Crystal  Symmetry  Theory  Bulk modulus [GPa]
Al6Co2Ni  P-31m, No. 162  PET-OMat-S (machine-learned potential)  115